formula & symmetry & measured & theory & remark & result \\
\hline
La2Co2Te & P63/mmc & - & r2SCAN & the magnetic order is undecided & net magnetic moment μ 0.45 Bohr magnetons per atom \\
CaHfPt & P4/nmm & - & r2SCAN & - & net magnetic moment μ 0.00 Bohr magnetons per atom \\
ErInTe2 & R-3m & - & r2SCAN+rVV10 & - & E_form -1.12 eV atom⁻¹ \\
Ga2O3 & Pbcn & Ga2O3 (β, monoclinic, C2/m): formation enthalpy = -2.2576 eV/atom & r2SCAN & - & E_form -2.01 eV atom⁻¹ \\